beta-Ga₂O₃, Li(Ga)-N(O) complex, charge state +2, 3-fold coordinated O site and 4-fold coordinated Ga site, C1 symmetry
functional: HSE06 at r2SCAN's lattice
⟨d(N–O)⟩ (defect N, 2 neighbors, 80-site cell, 1 k-point): 1.331 Å
smallest bond length r(Li–O) at the defect centre (80-site cell, one-point Brillouin-zone sampling): 1.736 Å